First-principles data

Within r²SCAN+U, KFe3(CO3)4 [C2] is found to have a Neel temperature of 34 K, a mean field temperature of 58 K, a Curie Weiss temperature of -41 K, a magnon bandwidth of 6.6 meV, a fastest magnon speed of 1.6 km/s and a slowest magnon speed of 0.27 km/s. LiLa2WO6 [P21/c] was studied in r²SCAN+U, where its Neel temperature equals 6.4 K, its mean field temperature equals 8.1 K, its Curie Weiss temperature equals -0.50 K, its magnon bandwidth equals 6.2 meV, its fastest magnon speed equals 1.6 km/s and its slowest magnon speed equals 1.3 km/s.